DFT results

marcasite-type FeSe₂ (010) (No. 58), 8.7 Å thick film; r²SCAN+rVV10 (remark: doubtful: the gap is so narrow that the bands may be crossed or inverted); calculated smallest direct gap: 0.283 eV
GeSe (Pnma), neutral Se vacancy, under +2% of biaxial strain in the (100) plane, 32-atom cell, Se-rich; SCAN (remark: doubtful: it includes the strain energy of another functional's geometry); formation energy: 2.49 eV
MgAu₂SiS₄ (No. 31), 2D form, 2 ML; optB86b-vdW; electron affinity: 3.72 eV
LiNbO2 (P63/mmc); DFT (PBEsol); calculated widest gap near the Fermi level: 2.112 eV; calculated gap between filled and empty levels: 1.666 eV
CuRh₂S₄ (No. 141); PW91 (remark: doubtful); density of states within about 0.4 eV of the Fermi level: 0.498 states/eV per atom
Cs₂PbGeI₆ (No. 83); DFT (PBE); density: 4.605 g/cm³; mean distance to the nearest neighbour: 3.249 Å; lattice constant a: 8.624 Å; lattice constant c: 6.337 Å; mean distance from Pb to its 6 nearest neighbours: 3.206 Å; mean distance from Ge to its 6 nearest neighbours: 3.055 Å
LaAu₃ (0001) (No. 194), 4.7 Å thick film; DFT (PBEsol); surface energy: 1.10 J/m²
L12 Ni₃Mn (111) (No. 221), 4.0 Å thick film; DFT (PBEsol); work function: 4.88 eV
Al₂H₃P₃O₉ (No. 176), F at the O position (2-fold site), 1 out of 18; DFT (PBE); substitution energy: 1.96 eV
BaLaGaO₄ (No. 107), neutral missing O atom (next to 1 Ga), vs. pure elements, 35 atoms/cell; PBE+D3 (remark: doubtful: it includes the strain energy of another functional's geometry); formation energy: 4.95 eV
TaMo₂ (100) (No. 69), 6.3 Å thick film; DFT (PBEsol); work function: 4.00 eV
TaWO4 (Cmmm), Cl substituting for O (next to 2 Ta and 1 W), 1 in 16; DFT (PBEsol) (remark: doubtful: the cell isn't fully relaxed); substitution energy: 4.34 eV